Computed values

1. ZrCl₄ on the Co(0001) surface covered by one monolayer of H occupying fcc threefold hollows, coverage 1.19 per nm², intact: r²SCAN+rVV10 shortest nonbonded Zr···H distance between adsorbate Zr and surface H 3.54 Å, largest change in Zr–Cl bond distance upon adsorption 0.004 Å
2. solid Y(hmds)(C5Me5)2, molecular crystal, space group P-3, 6 formula units per primitive cell, hypothetical packing copied from the La analogue: rev-vdW-DF2 mass density 1.259 g/cm³, lattice constant a 17.393 Å, lattice constant c 15.699 Å
3. pristine Ir(111), ordered monolayer of the phosphonic acid C10H6F17O3P (R-PO(OH)2 → RPO3H* + ½ H2, R = 1H,1H,2H,2H-perfluorodecyl), 2.24 molecules per nm², 1 per cell: optB88-vdW on rev-vdW-DF2 geometries (remark: this kind of calculation missed its lab check; such changes were mostly too negative; noisy by about 0.05 eV) WF shift vs. uncoated substrate -0.87 eV
4. InN (space group P63mc) with 2.78% Se occupancy of the N sites (8.9×10²⁰ Se atoms per cm³), periodic array of neutral dopants, at the undoped r2SCAN lattice, no spin-orbit coupling: HSE06 on r²SCAN geometries (remark: not checked against measurements) Fermi level position above the CBM 1.577 eV
5. dissociation of adsorbed Cp2MoH2 into adsorbed CpMoH2 and Cp on the Mo(110) surface bearing 11.4 H per square nanometre, 1.75 nm² cell: harmonic transition-state theory on r²SCAN+rVV10//rev-vdW-DF2 (remark: the same calculation in rev-vdW-DF2 missed its lab check on clean surfaces' barriers; an adsorbate's ring lies on the surface, and has nearly left its metal; an adsorbed state may be short-lived; may be too fast, as any rise to the separated fragments isn't counted) lg(k_fwd/s⁻¹) at 200 °C 10.1, lg(k_fwd/s⁻¹) at 300 °C 10.5, lg(k_fwd/s⁻¹) at 400 °C 10.8
6. monoclinic ZrO2 in P21/c, Sc on Zr's site next to Ta on Zr's site, charge -1, spin 1/2, about C1 symmetry, nucleus: Sc with 7 O at 2.07 to 2.36 Å, part of the defect, 3.27 Å from the atom with the most spin: r²SCAN on HSE06 geometries (remark: transition-metal guests' couplings missed their lab check) isotropic component of the ⁴⁵Sc hyperfine interaction 2.88 MHz, ⁴⁵Sc dipolar hyperfine coupling constant T (A∥ = a_iso + 2T) 0.49 MHz
7. reaction Ru(cymene)(chd)* → Ru(cymene)* + chd* on Ru(0001) precovered with 5.7 CO per nm², 1.59 nm² cell, chd: 1,3-cyclohexadiene, cymene: p-cymene: harmonic transition-state theory on r²SCAN+rVV10//rev-vdW-DF2 (remark: the same calculation in rev-vdW-DF2 missed its lab check on clean surfaces' barriers; the barrier may be too high, as the path starts above the reactants' lowest state; the path may rise further; only an estimate, as no saddle converged; may be too fast, as any rise to the separated fragments isn't counted) lg(k_fwd/s⁻¹) at 200 °C -4.7, lg(k_fwd/s⁻¹) at 300 °C -1.5, lg(k_fwd/s⁻¹) at 400 °C 0.8
8. niobium trialuminide in I4/mmm, migration of the P interstitial: PBEsol on rescaled r²SCAN geometries (remark: not checked against measurements) classical (001) in-plane migration barrier (no ZPE) 0.64 eV, ZPE-corrected (001) in-plane migration barrier (ZPE from r2SCAN) 0.61 eV
9. a-SiO₂/a-InGaZnO₄ stack (model 2), O atom (bonded to 2 Si at 1.62 to 1.64 Å and 1 In at 2.48 Å; 5.0 Å from the defect's centre; 0.5 Å into the amorphous SiO2 from the interface) at an O vacancy (charge 0; 2.9 Å into the amorphous SiO2 from the interface) in a stack: r²SCAN ΔSCF on HSE06 geometries (remark: atoms' shifts narrowly missed their lab check; one small model of the interface; includes a wider rearrangement of the stack; atoms move off their sites; the carrier is trapped on other atoms nearby; includes this model's interface dipole; not converged with the cell's size) ΔEB(O 1s) referenced to the average line position inside the a-InGaZnO₄ layer without the defect 2.08 eV
10. (101̄0) slab in vacuum with 6 cation layers cleaved from bulk wurtzite ZnO (space group P6_3mc), 2×1 cell, bare, doped with 1 Ga for Zn and 1 N for O per 34 Å² cell, dopants in the second cation layer: r²SCAN+rVV10 (remark: not checked against measurements) layer-resolved mean bond-vector change on doping, cation layer 1 from the dopant side 0.05 Å, layer-resolved mean bond-vector change on doping, cation layer 2 from the dopant side 0.08 Å, layer-resolved mean bond-vector change on doping, cation layer 3 from the dopant side 0.04 Å, layer-resolved mean bond-vector change on doping, cation layer 4 from the dopant side 0.01 Å, layer-resolved mean bond-vector change on doping, cation layer 5 from the dopant side 0.01 Å, layer-resolved mean bond-vector change on doping, cation layer 6 from the dopant side 0.00 Å
11. amorphous HfO₂ surface with OH at an areal density of 6.7 nm⁻², N atom (in C6H16HfN2; bonded to 2 C and Hf; one of 2 alike) of the adsorbed product of the step O-H* + O-Hf(NEtMe)3* → (O)2Hf(NEtMe)2* + HNEtMe (earlier: Hf(NEtMe)4 binds at O-H and loses NEtMe as HNEtMe), coverage 0.84 per nm²: HSE06 ΔSCF on r²SCAN+rVV10 geometries (remark: its lab check passed, but had no case like this; one small patch, and a learned potential made the glass; the product may have lower forms) binding energy Eb of the nitrogen 1s level with respect to the vacuum level of the surface without adsorbates (calibrated to one measured line) 401.85 eV
12. wurtzite ZnO with Cd on 8.33% of the cation sites, (0001) film at +2% biaxial strain, one quasi-random Zn44Cd4O48 cell, single domain: r2SCAN (remark: the same calculation in r2SCAN+rVV10 missed its lab check) piezoelectric strain coefficient d33,f of a clamped thin film, normal to the film plane 9.59 pm/V
13. amorphous oxide with a metal composition of In:Ga:Zn = 3:2:1, Ga atom (bonded to 4 O; 2.73 Å from the defect) at interstitial H (charge +1; as a hydroxyl; nearest metals Ga at 2.4 Å, In at 2.6 Å, Ga at 2.7 Å, Ga at 3.1 Å and Ga at 3.2 Å): LAK on r²SCAN geometries (remark: such values missed their lab check; a learned potential made the glass; includes a lasting rearrangement of the glass) C_Q (e²qQ/h) of ⁷¹Ga -11.6 MHz
14. one additional Ni atom in a low-density amorphous SiO₂ network, charge 0, mean over cells' lowest sites: r2SCAN (remark: the glass is a bond-switching model) q_Bader(Ni) 0.12 e, net spin moment 0.0 μ_B
15. one Cl atom replacing one O atom in amorphous In-Ga-Zn oxide (In:Ga:Zn atomic ratio 2:2:1), mean over sites: r2SCAN (remark: a learned potential made the glass; not checked against measurements; a lower hop is often missed; one hop doesn't show how mobile it is; the sites that gave a value needn't be typical) minimum single-hop activation energy for Cl migration, q = +1 1.12 eV
16. β-gallia, H at an interstitial site neighboring a Hf atom occupying a Ga lattice site, in its lowest form at each charge: DD-r²SCAN (remark: the pair may not be bound; not checked against measurements) relaxation volume ΔV_rel of the +2 charge state, Fermi energy at the valence band edge 11.1 Å^3, Ω_rel for q = +2 with EF at the conduction-band minimum 25.5 Å^3, formation energy shift per percent of tensile biaxial (001) strain, q = +2, at EF = EV -171 meV/%, strain derivative of the defect formation energy under uniaxial tension along [100], charge state +2, Fermi level at the VBM -37 meV/%